formula	space group	case	functional	frequency of the lowest Γ-point optical mode (negative values denote imaginary frequencies) [cm^-1]
intermetallic Ni<sub>2</sub>AuSn<sub>2</sub>	P3m1	P = 6 GPa	DFT-HSE06	79.22
intermetallic HfPtCu<sub>2</sub>	P4/mmm	-	DFT-PBEsol	88.40
intermetallic HfNbRuCu	Pmmm	-	DFT-PBEsol	-66.37
TiSnPt2Se8	P2/m	-	rVV10	-116.1